crystal	system	method	remark	result
RhH(CO)4 + O2 + H2 thermal ALD of Rh on an Rh(111) substrate, reactants dosed in the order listed	doses: 10 Pa for 2 s then 100 Pa for 10 s then 100 Pa for 10 s, with 5 s purges	a mean-field microkinetic model on r2SCAN+rVV10//rev-vdW-DF2 (worse than guessing on published processes)	this model missed its lab check; the model has no sink for the precursor's carbon, so any that stays limits growth; the slab's lower magnetic state isn't used; self-limited growth	net growth per cycle (GPC) of Rh at 100 °C 4.2 atoms/nm²
thermal ALD of RhSi on Si-terminated MnP-type RhSi(011) (axes b < a < c) from Rh(Me-amd)(CO)2, then SiCl4, then H2	doses: 10 Pa for 2 s then 100 Pa for 10 s then 100 Pa for 10 s, with 5 s purges, Me-amd: N,N'-dimethylacetamidinate	a mean-field microkinetic model on RPBE//rev-vdW-DF2 (worse than guessing on published processes)	this model missed its lab check; growth from the precursor alone may be false; the precursor already loosens a ligand as it lands; the model has no sink for the precursor's carbon, so any that stays limits growth; unlimited, CVD-like growth from an endless supply of gas, off the film's composition, with solid C favoured	net growth per cycle (GPC) of Rh at 200 °C 2.6 atoms/nm²; net growth per cycle (GPC) of Si at 200 °C 0.00 atoms/nm²; net growth per cycle (GPC) of Rh at 300 °C 66 atoms/nm²; net growth per cycle (GPC) of Si at 300 °C 0.00 atoms/nm²; net growth per cycle (GPC) of Rh at 400 °C 3000 atoms/nm²; net growth per cycle (GPC) of Si at 400 °C 0.00 atoms/nm²